Simulation summary

12-cation-layer unsupported (110) slab of anatase TiO2 (space group I41/amd), after adsorption of 1 HF per 25 Å² on each of the two surfaces; r²SCAN+rVV10 (remark: not checked against measurements); average cation–F bond length for surface F coordinated to 1 cation 1.76 Å; mean net atomic charge from Bader analysis for surface fluorine bound to 1 cation -0.61 e; mean d(M–O_2c) at the surface 1.85 Å; average Bader charge of surface O_2c -1.10 e; mean d(M–O_3c) at the surface 1.95 Å; average Bader charge of surface O_3c -1.18 e